MVS predicts that the (101) surface of tetragonal Pd1 Ti1 Zr1 in P4/mmm, no. 123 (12.2 Å film) has a near-Fermi-level density of states (DOS, window half-width ≈ 0.2 eV) of 0.902 states/eV per atom.
r²SCAN+SOC predicts that neutral Al$_{\mathrm{Pd}}$ in tetragonal Al4 Ir3 La2 Pd1 in P$\bar{4}$m2, no. 115 (40-atom cell) has a near-Fermi-level density of states (DOS, window half-width ≈ 0.4 eV) of 0.607 states/eV per atom.
HSEsol gives the (11-20) surface of In3Al2P3Sb2 in R3m (4.2 Å film) an ionization potential of 5.77 eV.
LDA predicts that monoclinic Hf1 S4 W1 in C2/m, no. 12 has a calculated bandgap of 0.00 eV.
OFR2 gives the (101) surface of tetragonal La1 Ni4 Si2 in I4/mcm, no. 140 (7.7 Å film) (remark: doubtful: it includes the strain energy of another functional's geometry) a γ$_{surf}$ of 1.70 J/m².
HSE predicts that the (100) surface of tetragonal Ag3 Ba1 In1 in I4mm, no. 107 (7.5 Å film) (remark: doubtful: it includes the strain energy of another functional's geometry) has a γ$_{surf}$ of 0.62 J/m².
HLE17 gives Te$_{\mathrm{Cu}}$ in delafossite LaCuO$_2$ in R$\bar{3}$m, no. 166 (25% Te) a net spin magnetic moment per cell of 1 μ_B and a largest local spin magnetic moment μ$_{spin}$ of 0.314 μ_B.
HSE gives orthorhombic Ge2 Pb1 Sr2 in Cmmm, no. 65 (remark: doubtful: it includes the strain energy of another functional's geometry) a formation energy of -0.55 eV/atom.
r²SCAN0 gives neutral V$_{\mathrm{N}}$ (site 7 of 7) in monoclinic Al4 Ga4 N7 P1 in Cm, no. 8 (32-atom cell) a calculated max. energy gap near E$_F$ of 1.127 eV, a calculated energy of the lowest unoccupied state relative to the highest occupied state of 1.127 eV, a net spin magnetic moment per cell of 1 μ_B and a largest local spin magnetic moment μ$_{spin}$ of 0.073 μ_B.
DD-PBE0 gives HfGeO4 in C2/c a calculated max. energy gap near E$_F$ of 6.555 eV and a calculated energy of the lowest unoccupied state relative to the highest occupied state of 6.555 eV.
MS-PBEl gives monoclinic As2 Nb1 Te2 V1 in C2/c, no. 15 (remark: doubtful: it includes the strain energy of another functional's geometry) an excess enthalpy over a mechanical mixture of Immm NbAsTe and Immm VAsTe of -13.38 meV/atom.
GGA-PBEsol gives neutral V$_{\mathrm{Na}}$ (14-fold site) in tetragonal Br1 Co2 Na5 S4 in I4mm, no. 107 (36-atom cell) a mean outward displacement of first-shell atoms from the defect site of -0.028 angstrom and a largest displacement of a host atom of 0.177 angstrom.
GGA-PBEsol gives triclinic Ge1 O8 Si2 Sn1 in P1, no. 1 a formation energy of -2.18 eV/atom.
r²SCAN gives Se substituting for S (5-fold site) in MnSbS2Cl in Pnma (1 in 16) (remark: not the ground state) a calculated max. energy gap near E$_F$ of 1.333 eV and a calculated energy of the lowest unoccupied state relative to the highest occupied state of 1.333 eV.
HISS+SOC predicts that the (010) surface of orthorhombic Al2 Au2 Zn1 in Pmmn, no. 59 (8.7 Å film) has a calculated bandgap of 0.00 eV.
rMGGAC gives parkerite-type Rh$_3$Bi$_2$Se$_2$ a near-Fermi-level density of states (DOS, window half-width ≈ 0.4 eV) of 0.463 states/eV per atom.